DFT results

- orthorhombic dinickel silicide (Pnma, no. 62), sodium incorporated on the silicon sublattice (NaSi), rich limits set by the pure elements or spontaneous vacancies, ignoring other compounds: PBEsol on r2SCAN geometries (remark: not checked against measurements) dissolution energy of Na from bulk Na (Ni-rich) 1.51 eV, dissolution energy of Na from bulk Na (Si-rich) 3.38 eV